Calculated properties

We ran r2SCAN meta-GGA on the (100) facet of Cu₂Te₃ (Pmma) and found that its specific surface energy is 0.25 J m-2.

When the (100) facet of SnSbSe (C2/m) is calculated with r²SCAN+rVV10, the specific surface energy is 0.20 J m-2.

When the (104) facet of Mn₃Co₄Al (I4/mmm) is calculated with r2SCAN meta-GGA, the specific surface energy is 2.57 J m-2.

When the (111) surface of LaIr2Ge2 (P4/nmm) is calculated with r2SCAN meta-GGA, the specific surface energy is 1.41 J m-2.

We ran r2SCAN meta-GGA on the (210) surface of RaSrTi2O6 (P4/mmm) (remark: perhaps lowered by a distortion) and found that its specific surface energy is 0.90 J m-2.

We ran r²SCAN+U on the (001) surface of TbFeO3 (Pnma) and found that its specific surface energy is 1.51 J m-2.

We ran r2SCAN meta-GGA on the (101) facet of BaAgO₂ (P4/mmm) and found that its specific surface energy is 0.76 J m-2.

We ran r²SCAN+rVV10 on the (10-17) surface of KInO2 (R-3m) and found that its specific surface energy is 0.88 J m-2.

When the (211) facet of Cs₂CdSnTe₄ (I-42m) is calculated with r2SCAN meta-GGA, the specific surface energy is 0.25 J m-2.

When the (0001) facet of Hf₂ZrCo₉ (R-3m) is calculated with r2SCAN meta-GGA, the specific surface energy is 2.38 J m-2.

When the (31-2) surface of NbI3Cl (C2/m) is calculated with r²SCAN+rVV10 (remark: perhaps lowered by a distortion), the specific surface energy is 0.24 J m-2.

When the (0001) facet of Tl₄As₂O₇ (P-3m1) is calculated with r²SCAN+rVV10, the specific surface energy is 0.37 J m-2.

When the (100) facet of Ba₂TiSnO₆ (Fm-3m) is calculated with r2SCAN meta-GGA, the specific surface energy is 1.16 J m-2.

We ran r2SCAN meta-GGA on the (10-13) facet of W₅N₆ (P6₃/mcm) and found that its specific surface energy is 2.79 J m-2.

When the (33-1) facet of HgCd₂Te₃ (Cc) is calculated with r²SCAN+rVV10, the specific surface energy is 0.33 J m-2.

We ran r²SCAN+rVV10 on the (101) facet of La₂PdSe₃ (Pnma) and found that its specific surface energy is 0.69 J m-2.

When the (0001) facet of Gd₆RuBi₂ (P-62m) is calculated with r2SCAN meta-GGA, the specific surface energy is 1.00 J m-2.

When the (001) surface of Ag2MgGeTe4 (I-42m) is calculated with r2SCAN meta-GGA, the specific surface energy is 0.23 J m-2.

We ran r²SCAN+rVV10 on the (22-1) facet of NaGeSbO₅ (C2/c) and found that its specific surface energy is 1.73 J m-2.

We ran GGA-PBEsol on the (010) facet of YGe₂ (Cmmm) and found that its specific surface energy is 0.78 J m-2.

We ran r2SCAN meta-GGA on the (100) facet of spinel MnSc₂S₄ (remark: may be polar) and found that its specific surface energy is 0.85 J m-2.

We ran r2SCAN meta-GGA on the (21-31) facet of HfZr₂ (P6/mmm) and found that its specific surface energy is 2.09 J m-2.

When the (11-4) facet of Ba₅Ce₄ZrO₁₅ (C2/m) is calculated with r2SCAN meta-GGA, the specific surface energy is 0.93 J m-2.

We ran r2SCAN meta-GGA on the (023) surface of MnV2O5 (Cmcm) (remark: perhaps lowered by a distortion) and found that its specific surface energy is 0.87 J m-2.

When the (100) facet of antiperovskite Sc₃InN (Pm-3m) is calculated with r2SCAN meta-GGA, the specific surface energy is 1.46 J m-2.

We ran r2SCAN meta-GGA on the (110) facet of YPd₃Se₄ (Pm-3n) and found that its specific surface energy is 0.61 J m-2.

When the (102) facet of KLaNb₂O₇ (Amm2) is calculated with r²SCAN+rVV10, the specific surface energy is 0.97 J m-2.

We ran GGA-PBEsol on the (11-21) facet of Li₂BaPb₃ (P6/mmm) and found that its specific surface energy is 0.54 J m-2.

We ran r2SCAN meta-GGA on the (01-13) facet of Ca₂Ga₃Ge (P3m1) and found that its specific surface energy is 0.88 J m-2.

When the (11-22) facet of SrAs₂O₆ (P-31m) is calculated with r2SCAN meta-GGA, the specific surface energy is 0.79 J m-2.

When the (110) surface of RbSnTe3 (P-1) is calculated with r²SCAN+rVV10, the specific surface energy is 0.19 J m-2.

When the (112) surface of CuGa3P2Se2 (Fmm2) is calculated with r²SCAN+rVV10, the specific surface energy is 0.82 J m-2.